We ran DFT (r2SCAN) on KLa2O6Ru (space group C2/m) (remark: not the ground state) and found that its net spin moment is 0.30 μB/atom.
When L12 InNi3 is calculated with DFT (LDA), the net spin moment is 0.13 μB/atom.